DFT results

At the one-shot HSE06 on r²SCAN+rVV10 orbitals and geometries level, an isolated slab with 8 metal-atom layers built from bulk ferroelectric Pca21 ZrO2 in the (101) orientation (polarization along c, HF adsorbed on both sides, 1 per side per 37 Å² surface cell) (remark: not checked against measurements) shows an energy of the parent bulk crystal relative to the bulk monoclinic (P21/c) phase of 62.4 meV per cation.